Computed values

With r²SCAN, we obtain for Zr6PtBi2 (P-62m) a volume of 22.8 Å³/atom.
With PBEsol, we obtain for Zr2TiS4 (C2/m) a volume of 18.3 Å³/atom.
With r2SCAN, for the best-conducting or the mean polarisation, we obtain for Li2MgGa (F-43m) an energy of the lowest plasmon for the best-conducting or the mean polarisation of 1.82 eV.
With PBE, we obtain for Y2Pt3Ga (R-3m) a volume of 18.9 Å³/atom.
With r²SCAN, we obtain for rutile-type zirconium dioxide (P42/mnm) a formation energy of -3.68 eV/atom. When ZrO2 (baddeleyite, P21/c) is measured, the formation enthalpy is -258.2 kcal/mol, or -3.732 eV/atom.
With r2SCAN+rVV10, we obtain for Bi2O2(C4O4) (C2/m) (remark: without LO-TO splitting) a highest zone-center phonon frequency of 1812 cm-1.
Calculations on MgS3 (Fdd2) with r²SCAN yield a density of 2.45 g/cm³, an energy above competing phases of 178 meV/atom and a cohesive energy of 3.30 eV/atom.
Calculations on brownmillerite dicalcium aluminate with r²SCAN yield a density of 3.50 g/cm³, an energy above competing phases of -2 meV/atom and a cohesive energy of 6.15 eV/atom. In the lab, it shows a density of 3480 kg/m³, or 3.48 g/cm³ (orthorhombic, prepared at 2500 MPa, X-ray density).
Calculations on Co2P (Fm-3m) with a learned potential, which relaxed it where DFT didn't yield a volume, as a learned potential alone relaxes it of 11.30 Å³ per atom, a formation energy, as a learned potential alone relaxes it of -0.549 eV per atom and an energy above rivals, as a learned potential alone relaxes it of -66 meV per atom.
With r2SCAN+rVV10, we obtain for BaMg2F6 (Fm-3m) a net magnetic moment of 0.00 μB/atom.
Calculations on LaCuAsI (P-3m1) with r²SCAN yield a volume of 28.7 Å³/atom.
Calculations on LiBF4 (lithium tetrafluoroborate) (P21) with r2SCAN, of the electrons alone, at long wavelengths yield a refractive index of 1.344 and a birefringence of 0.000.
Calculations on PbCdHf2O6 (R3) with r2SCAN with spin-orbit coupling yield a valley splitting of the valence edge in r2SCAN of 3 meV.
With r2SCAN+rVV10, we obtain for chalcopyrite CdGeP2 (I-42d) a density of 4.62 g/cm³, an energy above competing phases of -24 meV/atom and a cohesive energy of 3.28 eV/atom. Experiment gives it a density of 4.48 g/cm³ (chalcopyrite).
With DD-r2SCANH with spin-orbit coupling, we obtain for Tl4MoO5 (I4) a computed band gap of 2.99 eV.
With r²SCAN, we obtain for SrAgH (Cmcm) a density of 5.14 g/cm³, an energy above competing phases of 109 meV/atom, a cohesive energy of 2.70 eV/atom and a states at Fermi level of 0.22 per eV per atom.